{"formula": "BaRuSbO6", "sg": "P312", "xc": "MS-B86bl", "remark": "doubtful: it includes the strain energy of another functional's geometry", "formation energy per atom [eV atom⁻¹]": -1.57}
{"formula": "Pd2Ge", "sg": "P63/mmc", "xc": "vdW-DF-C09", "remark": "doubtful: it includes the strain energy of another functional's geometry", "formation energy per atom [eV atom⁻¹]": -0.39}
{"formula": "Y2HfN2S2", "sg": "I4/mmm", "xc": "RPA@r²SCAN", "remark": "doubtful: it includes the strain energy of another functional's geometry", "formation energy per atom [eV atom⁻¹]": -2.01}
{"formula": "LuNiP2", "sg": "Cmmm", "xc": "DFT-PBE", "formation energy per atom [eV atom⁻¹]": -0.82}
{"formula": "LiAgSO4", "sg": "I-4", "xc": "MACE-MPA-0 (machine-learned potential)", "formation energy per atom [eV atom⁻¹]": -1.54}
{"formula": "K2In", "sg": "P6/mmm", "xc": "PET-OMAD-S (machine-learned potential)", "formation energy per atom [eV atom⁻¹]": 0.07}
{"formula": "Co3CuAl3", "sg": "R3m", "xc": "DFT (r2SCAN)", "remark": "doubtful", "formation energy per atom [eV atom⁻¹]": -0.04}
{"formula": "HfPb", "sg": "Cmcm", "xc": "hybrid DFT (HSE06)", "formation energy per atom [eV atom⁻¹]": -0.01}
{"formula": "SnGe5S2Se4", "sg": "C2/m", "xc": "DFT-PBEsol", "formation energy per atom [eV atom⁻¹]": -0.26}
{"formula": "PdNi6Ag2In3", "sg": "P3m1", "xc": "DFT (r2SCAN)", "remark": "doubtful: it includes the strain energy of another functional's geometry", "formation energy per atom [eV atom⁻¹]": 0.07}
{"formula": "CsRbPb2Br6", "sg": "P4/mmm", "xc": "DFT (r2SCAN)", "formation energy per atom [eV atom⁻¹]": -1.56}
{"formula": "FeIrSe3", "sg": "Cmc21", "xc": "DFT-PBEsol", "formation energy per atom [eV atom⁻¹]": -0.24}
{"formula": "CsKGe2As2", "sg": "P3m1", "xc": "PET-OMat-S (machine-learned potential)", "formation energy per atom [eV atom⁻¹]": -0.29}
{"formula": "ordered Cd0.2Zn0.8O", "sg": "Immm", "xc": "DFT (r2SCAN)", "formation energy per atom [eV atom⁻¹]": -1.46}
{"formula": "HfSc5Ru8In2", "sg": "P2/m", "xc": "MACE-MPA-0 (machine-learned potential)", "formation energy per atom [eV atom⁻¹]": -0.46}
{"formula": "Co2Ni3Pt5Cu6", "sg": "P1", "case": "P1 order with 62% unlike pairs", "xc": "BEEF-vdW", "remark": "doubtful: it includes the strain energy of another functional's geometry", "formation energy per atom [eV atom⁻¹]": -0.01}
{"formula": "α-PbO2-type tin dioxide", "lab value": "SnO2 (tetragonal, P42/mnm): formation enthalpy = -580.7 kJ/mol (298 K)", "xc": "MS-B86bl", "formation energy per atom [eV atom⁻¹]": -1.53}
{"formula": "CaAgTeCl", "sg": "R-3m", "xc": "DFT (LDA)", "remark": "doubtful: it includes the strain energy of another functional's geometry", "formation energy per atom [eV atom⁻¹]": -1.42}
{"formula": "MoCrW", "sg": "P-4m2", "xc": "BLYP", "remark": "doubtful: it includes the strain energy of another functional's geometry", "formation energy per atom [eV atom⁻¹]": 0.32}
{"formula": "ZrTa2SiC4", "sg": "R3m", "xc": "SevenNet-l3i5 (machine-learned potential)", "formation energy per atom [eV atom⁻¹]": -0.31}
{"formula": "Mo2NbTe6", "sg": "C2/m", "xc": "r²SCAN+rVV10", "formation energy per atom [eV atom⁻¹]": -0.29}
{"formula": "TiNi2Si6", "sg": "P-3m1", "xc": "LAK", "remark": "doubtful: it includes the strain energy of another functional's geometry", "formation energy per atom [eV atom⁻¹]": -0.18}
{"formula": "ordered AuI2Br0.5Cl0.5", "sg": "Pm", "xc": "DFT-PBEsol", "formation energy per atom [eV atom⁻¹]": -0.19}
{"formula": "Fe2Rh5Si", "sg": "Pbam", "xc": "hybrid DFT (HSE06)", "formation energy per atom [eV atom⁻¹]": -0.65}